PbGeTe2 in R3m was studied in HSE06, where its theoretical band-gap energy equals 1.1 eV.
monoclinic CuNi₂PtO₅ in No. 12 was studied in r2SCAN+U, where its atomic volume equals 10 Å³ per atom.
Within r2SCAN, monoclinic MnV₁₁N₆H₂ in No. 6 is found to have a bulk modulus of 261 GPa.
triclinic Cs₁₀MoAs₁₄O₂S₂I₂ (1-10) in No. 1 was studied in r2SCAN (remark: perhaps lowered by a distortion), where its specific surface energy equals 0.1 J/m².
Within r2SCAN, orthorhombic CaNb₂O₄ in No. 57 is found to have a bulk modulus of 160 GPa.
triclinic LaMnAlO₄ in No. 1 was studied in r2SCAN+U, where its atomic volume equals 11 Å³ per atom.
Within r2SCAN+DMFT at 600 K with a fixed double counting, hexagonal Ta₁₂CrAl₅C₆ in No. 189 (double counting: fixed, bands: r2scan, kelvin: 600) is found to have a magnetic-ion character at the poorer band edge in DMFT, set to 0 if gapless or if a wide band determines the gap of 0.00 %.
Within r2SCAN+rVV10, triclinic K₅Ti₆Te₁₂ in No. 1 is found to have a formation energy from the elements of -0.9 eV atom⁻¹.
orthorhombic TaSi in No. 62 was studied in r2SCAN, where its density equals 10.79 g/cm3, its formation energy with respect to competing phases equals 319 meV per atom, its cohesive energy of the solid equals 6.57 eV atom⁻¹ and its electronic DOS g(EF) equals 0.52 per eV per atom.
tetragonal Ir₆Ge in No. 123 was studied in r2SCAN, where its formation energy from the elements equals 0.1 eV atom⁻¹.
trigonal SrMnSO₆ in No. 149 was studied in r2SCAN+U, where its atomic volume equals 12 Å³ per atom.
Within r2SCAN, monoclinic Cu₂Al₂O₅ in No. 12 is found to have a formation energy from the elements of -2.1 eV atom⁻¹.
Within r2SCAN+rVV10, CuAuGeSe3 in Cc is found to have a theoretical Eg (direct) of 0.75 eV.
Within r2SCAN+U, rhombohedral Ni₂CrRuO₆ in No. 148 is found to have a largest local moment of 2.34 μ_B, a saturation magnetic polarisation Js of 0.46 T and an energy of the lowest non-ferromagnetic order relative to the ferromagnetic state of -144 meV per magnetic atom.
Within r2SCAN, Co21Sn2B6 in Fm-3m is found to have a formation energy from the elements of -0.1 eV atom⁻¹.
RuNbO5 in C2 was studied in r2SCAN+rVV10, where its atomic volume equals 11 Å³ per atom.